Q: What does DFT (r2SCAN) give for AgCu2Sn4 (C2/m)?
A: The average distance from the Ag site to its 8 nearest neighbors is 2.844 Å.